Calculated properties

At the LDA level, BaSrCu2S2F2 (P4mm) shows an electron effective mass of 0.31 m_e.
At the MVS level, orthorhombic SSe2Y2 (Immm, #71) shows an electron effective mass of 0.47 m_e.
According to r2SCAN, rhombohedral As5In7P2 (R3m, #160) (remark: doubtful: the gap is so narrow that the bands may be inverted) has an electron effective mass of 0.02 m_e.
At the BEEF-vdW level, cubic F6InLa (Fm-3m, #225) shows an electron effective mass of 0.83 m_e.
At the r2SCAN level, tetragonal Ag5F8La (I-4m2, #119) shows an electron effective mass of 0.55 m_e.
According to LDA, CsBiSTe (R3m) has an electron effective mass of 0.15 m_e.
According to r2SCAN, tetragonal GeSi5Sn2 (P-42m, #111) has an electron effective mass of 0.14 m_e.
At the MS-PBEl level, monoclinic AlGa3P3Sb (Pm, #6) (remark: doubtful) shows an electron effective mass of 0.21 m_e.
At the r2SCAN level, Ga5P2As2Sb (Imm2) shows an electron effective mass of 0.07 m_e.
At the HSE06 level, rhombohedral Al4As7In4P (R3m, #160) shows an electron effective mass of 0.09 m_e.
At the vdW-DF-C09 level, tetragonal InLiSe2 (P-4m2, #115) shows an electron effective mass of 0.15 m_e.
According to r2SCAN, triclinic BiBr5IInK2 (P1, #1) has an electron effective mass of 0.43 m_e.
At the r2SCAN level, FrCs2I3Br6 (C2/m) shows an electron effective mass of 0.83 m_e.
At the BEEF-vdW level, orthorhombic Al2As2GaSb (Imm2, #44) shows an electron effective mass of 0.07 m_e.
According to LDA, half-Heusler AsIrTi has an electron effective mass of 0.57 m_e.
At the PBEsol level, Cu3Au3As2 (Fmmm) shows an electron effective mass of 0.12 m_e.
According to LDA, triclinic Cd3MgTe5Zn (P1, #1) has an electron effective mass of 0.08 m_e.
According to BEEF-vdW, triclinic Nb2O8Pd3 (P-1, #2) has an electron effective mass of 1.87 m_e.
At the LDA level, orthorhombic Li3Se2Te2V (Cmm2, #35) shows an electron effective mass of 1.75 m_e.
At the PBEsol level, cubic Ba2O6SSr (Fm-3m, #225) shows an electron effective mass of 0.49 m_e.
At the PBEsol level, monoclinic AsCsS2 (Cm, #8) shows an electron effective mass of 0.21 m_e.
At the PBEsol level, tetragonal PbS4Sr3 (P4/mmm, #123) shows an electron effective mass of 0.21 m_e.
At the r2SCAN level, tetragonal CsGa2LiS4 (I-4, #82) shows an electron effective mass of 0.37 m_e.
At the optB88-vdW+U level, AgZnInS3 (Cm) shows an electron effective mass of 0.12 m_e.